crystal; system; theory; remark; E(singlet) − E(triplet) [eV]
gaseous CuF(hfac)⁺; triplet, cation of: fluoro(hexafluoroacetylacetonato)copper; B2GP-PLYP-D3(BJ)//ωB97X-D3(BJ); "the singlet is spin-contaminated, so the true gap is probably about twice this; a ground state's spin is unsure"; 0.02